DFT results

According to LAK on r²SCAN geometries, an In atom (bonded to 5 O; 3.38 Å from the defect) at an O vacancy (charge 0; the missing O was bonded to 1 In and 2 Ga; nearest metals Ga at 1.5 Å, In at 1.7 Å, Ga at 2.5 Å, Zn at 3.3 Å and In at 3.4 Å) in amorphous InGaZnO4 of low density (5.53 g/cm³) (remark: such values missed their lab check, which had only other elements; a learned potential made the glass) has a quadrupole coupling C_Q of ¹¹⁵In of 297 MHz.